We ran GGA-PBE on an aluminum atom occupying a zinc lattice site (Al_Zn) (site 2 of 4) in Cd1 S4 Te1 Zn4 [No. 8] (1 in 12) and found that its cell length a is 7.014 Å, its cell parameter along the b axis is 4.046 Å, its lattice constant c is 16.66 Å, its mean dopant–neighbour distance over the 4 closest atoms is 2.424 Å and its relative change in volume per atom is 1.192 %.